Simulation summary

* trigonal ordered Ga₀.₇₅Al₀.₂₅Te₀.₂₅Se₀.₇₅ (P3m1, #156): r²SCANh calculated lowest direct band-gap energy E_dir 1.530 eV
* orthorhombic Au₃Ti₂ (Cmcm, #63): DFT-PBEsol ΔHf -0.5 eV atom⁻¹
* rhombohedral WV₄C₄P (R-3m, #166): DFT-PBEsol cell volume per atom 10 Å³/atom
* tetragonal BiAgNa₂S₄ (I-4, #82): DFT-HSE06 calculated lowest direct band-gap energy E_dir 1.583 eV
* tetragonal AlTlAgNaS₄ (I-4, #82): PET-OMat-S (machine-learned potential) elastic stiffness c44 17.77 GPa, isotropic Poisson ratio (VRH) 0.377, polycrystalline P-wave velocity 3.790 km/s, vt (polycrystal) 1.683 km/s, elastic-constant Debye temperature TD 193.3 K
* cubic RuCs₂F₆ (Fm-3m, #225): mBEEF magnetic moment 0.2 μB per atom
* rhombohedral Ni₂Co₃Pd₂ (R3m, #160), -3% biaxial strain in the (11-20) plane, other dimensions held: MACE-MPA-0 (machine-learned potential) E_strained − E_unstrained 34.99 meV atom⁻¹, average in-plane stress (tensile positive) -16.45 GPa
* monoclinic ordered Sr₀.₅Ca₀.₅Mg₂O₃ (C2/m, #12), +1% biaxial strain in the (001) plane: HSE06+BSE refractive index at 589 nm including excitonic effects 1.935
* rhombohedral ordered Rb₁.₅KLi₀.₅Bi (R-3m, #166): PET-OMat-S+D3(BJ) (machine-learned potential) lowest optical phonon frequency at Γ (imaginary shown as negative) 30.48 cm⁻¹
* orthorhombic Mo₄W₃ (Fmm2, #42), +0.8% uniaxial strain along [001]: DFT-r2SCAN cell volume per atom 16 Å³/atom
* monoclinic ZnCdMg₄S₆ (P2/m, #10), at 8 GPa: DFT-PBEsol reciprocal of the direction-averaged inverse hole effective mass 0.682 m_0
* tetragonal Al₄Pt₂CoTa (P4/mmm, #123): MACE-MPA-0 (machine-learned potential) elastic stiffness c44 76.80 GPa, isotropic Poisson ratio (VRH) 0.355, polycrystalline P-wave velocity 4.997 km/s, vt (polycrystal) 2.370 km/s, elastic-constant Debye temperature TD 325.6 K
* MoRhNiAg (P4mm): optPBE-vdW (remark: doubtful: it includes the strain energy of another functional's geometry) ΔHf 0.2 eV atom⁻¹
* tetragonal Sc₅SiTe₄ (I4/m, #87), +3% biaxial strain in the (001) plane: DFT-PBEsol cell volume per atom 25 Å³/atom
* NbV4Rh (F-43m), +3% uniaxial strain along [001]: PET-MAD-S 1.6 (machine-learned potential) E_strained − E_unstrained 3.960 meV atom⁻¹, axial stress under uniaxial loading (tensile positive) 3.224 GPa
* trigonal MnYCsCl₆ (P-31c, #163): DFT-r2SCAN cell volume per atom 34 Å³/atom